Simulation summary

Crystal; Space group; Case; Functional; Remark; Paramagnetic-state electron thermal conductivity at 600 K from dynamical mean-field theory [W/(m K)]
Mn4Al3Si5; P4mm; double counting: fixed, bands: r2scan, kelvin: 600; r²SCAN+DMFT at 600 K with a fixed double counting; with mostly assumed scattering; 3.9
Mn2NiAl2B2; Cmmm; u: 7.5, j: 0.82, double counting: fixed, bands: r2scan, kelvin: 600; r²SCAN+DMFT at 600 K with U = 7.5 eV, J = 0.82 eV and a fixed double counting; with mostly assumed scattering; 16.7
orthorhombic FeCo2B3; #63; double counting: fixed, bands: r2scan, kelvin: 600; r²SCAN+DMFT at 600 K with a fixed double counting; with mostly assumed scattering; 17.0
orthorhombic VPd2; #71; double counting: fixed, bands: r2scan, kelvin: 600; r²SCAN+DMFT at 600 K with a fixed double counting; with mostly assumed scattering; 39.9
rhombohedral SrMn2GaAs3; #160; j: 1.1, double counting: fixed, bands: r2scan, kelvin: 600; r²SCAN+DMFT at 600 K with J = 1.1 eV and a fixed double counting; with mostly assumed scattering; 1.6
CoPt8; I4/mmm; j: 0.5, double counting: fixed, bands: r2scan, kelvin: 600; r²SCAN+DMFT at 600 K with J = 0.5 eV and a fixed double counting; with mostly assumed scattering; 94.3
9R-BaRuO3; R-3m; double counting: fixed, bands: r2scan, kelvin: 600; r²SCAN+DMFT at 600 K with no U on the anions and a fixed double counting; with mostly assumed scattering; 6.2
Sr3HfV2O9; P-3m1; double counting: following, bands: r2scan, kelvin: 600; r²SCAN+DMFT at 600 K; with mostly assumed scattering; 3.2
Ba3Ti3H2O7; P4/mmm; double counting: fixed, bands: r2scan, kelvin: 600; r²SCAN+DMFT at 600 K with a fixed double counting; with mostly assumed scattering; 5.2
orthorhombic perovskite calcium iridate; -; double counting: following, bands: r2scan, kelvin: 600; r²SCAN+DMFT at 600 K; with mostly assumed scattering; 6.0
rhombohedral Fe3CoSi4; #146; double counting: fixed, bands: r2scan, kelvin: 600; r²SCAN+DMFT at 600 K with a fixed double counting; with mostly assumed scattering; 4.1
cubic ScFe; #221; double counting: fixed, bands: r2scan, kelvin: 600; r²SCAN+DMFT at 600 K with a fixed double counting; with mostly assumed scattering; 40.0
Y11Fe12C18; I-43m; double counting: fixed, bands: r2scan, kelvin: 600; r²SCAN+DMFT at 600 K with a fixed double counting; -; 6.1
tetragonal Ru3V2O10; #136; double counting: fixed, bands: r2scan, kelvin: 600; r²SCAN+DMFT at 600 K with a fixed double counting; with mostly assumed scattering; 6.9
monoclinic Sc4Co2Cd2In3; #10; -; r²SCAN+DMFT at 600 K with a fixed double counting; with mostly assumed scattering; 32.4
monoclinic AgNiCoPdO4; #10; double counting: following, bands: r2scan, kelvin: 600; r²SCAN+DMFT at 600 K; with mostly assumed scattering; 10.1
tetragonal NaLaCo4P4; #123; -; r²SCAN+DMFT at 600 K with a fixed double counting; with mostly assumed scattering; 28.2
Co7ZnB4; Amm2; -; r²SCAN+DMFT at 600 K with a fixed double counting; with mostly assumed scattering; 19.4
Ru7IrO16; Immm; -; r²SCAN+DMFT at 600 K; with mostly assumed scattering; 20.1